| crystal | symmetry | functional | formation energy [eV per atom] |
|---|---|---|---|
| TlCuUSe4 (thallium copper uranium selenide) | P21/m | r2SCAN+rVV10 | -0.8 |